[DFT (r2SCAN)] orthorhombic La₂YAlO₆ (space group Amm2, orthorhombic): directional harmonic mean hole mass ⟨1/m_h*⟩⁻¹ = 1.143 m₀
[PET-OMat-S (machine-learned potential)] monoclinic PtNiGeSi (space group P2₁, monoclinic), -0.75% uniaxial strain along [100]: E(ε) − E(0) = 0.247 meV/atom, axial stress under uniaxial loading (tensile positive) = -0.719 GPa
[DFT-PBE] trigonal MgZnSe₂ (space group P3m1, trigonal): softest optical mode frequency at q = 0 (negative if unstable) = 51.75 cm⁻¹, orientationally averaged electronic relative permittivity ε_r,∞ = 5.867
[revTPSS] Sr3HfZr2O9 (space group P4/mmm), -1% uniaxial strain along [001]: conduction-band effective mass = 0.50 m₀
[DFT (LDA)] tetragonal LuBiAl₂O₆ (space group P4/mmm, tetragonal): volume per atom = 9.9 Å^3/atom
[PET-OMat-S (machine-learned potential)] trigonal CoPtFe (space group P3m1, trigonal): ΔH_f = -0.02 eV per atom
[PBE+D3(BJ)] tetragonal AuInO₂ (space group P4mm, tetragonal): crystal density = 9.519 g/cm^3, average nearest-neighbor distance = 2.203 angstrom, lattice parameter a = 4.273 angstrom, lattice parameter c = 3.284 angstrom, average of the 4 shortest interatomic distances from the In site = 2.310 angstrom
[DFT-PBEsol] monoclinic VCrSe₂ (space group C2/m, monoclinic), +1% biaxial strain in the (001) plane: magnetic moment per atom = 0.00 Bohr magnetons per atom